DFT results

When TaNb3Co4 [Pm] is calculated with vdW-DF2 (remark: doubtful: it includes the strain energy of another functional's geometry), the mixing energy relative to TaCo and NbCo in the Cmcm structure is -0.186 meV/atom.